First-principles data

(310)-oriented Cr3Si-type Nb3Pt surface
functional: r2SCAN meta-GGA
vacuum work function: 4.05 eV

Mn2CoSn (Imm2), (100) surface
functional: r2SCAN meta-GGA
vacuum work function: 3.90 eV

(100)-oriented Ca3Pd7As4 surface (C2/m)
functional: r2SCAN meta-GGA
vacuum work function: 3.96 eV

(100)-oriented RhSbAs surface (P21/c)
functional: r2SCAN meta-GGA
vacuum work function: 4.86 eV